Calculated properties

* gaseous Mo(CO)2⁺, sextet, cation of: dicarbonylmolybdenum: r2SCAN-D4//ωB97X-D3(BJ) electronic energy of the quartet relative to the sextet 0.00 eV
* gaseous W(CO)(PH3)⁺, sextet, cation of: carbonyl(phosphine)tungsten: r2SCAN-D4//ωB97X-D3(BJ) electronic energy of the quartet relative to the sextet 0.05 eV